First-principles data

Crystal; Space group; Theory; Bulk modulus [GPa]
SrAg2GaGe; I4mm, No. 107; DFT-HSE06; 60
BaNi2Cd; R-3m; DFT-HSE06; 53
Hg3Zn3S2Te4; P3m1, No. 156; MACE-MPA-0 (machine-learned potential); 42
Hf4SiGe3; Pm, No. 6; DFT-PBEsol; 145